When Ti substituting for Al at the Σ7 (321)[-111] symmetric tilt grain boundary in CsCl-type NiAl (substituting for Al 0.5 Å from the boundary plane, one solute atom per 0.92 nm²) is calculated with r2SCAN (remark: not checked against measurements), the solute segregation energy, referenced to a substitutional site in bulk NiAl (negative values favour segregation) is -0.12 eV.